Antimony at the tellurium position ($\mathrm{Sb_{Te}}$) in CdHgTe$_{2}$ [P$\bar{4}$m2, #115] (site fraction 1/16) was studied in PBEsol, where its calculated gap between filled and empty levels equals 0.000 eV. SiSn [Imm2, #44] was studied in r2SCAN+SOC, where its calculated gap between filled and empty levels equals 0.025 eV. Germanium at the antimony position ($\mathrm{Ge_{Sb}}$) (site 1 of 2) in Y$_{4}$Sb$_{2}$S$_{3}$ [P$\bar{6}$m2, #187] (Ge doping level: 25%) was studied in r2SCAN, where its calculated gap between filled and empty levels equals 0.000 eV. Arsenic at the selenium position ($\mathrm{As_{Se}}$) in tiemannite (HgSe) (site fraction 1/16) was studied in PBEsol, where its calculated gap between filled and empty levels equals 0.000 eV.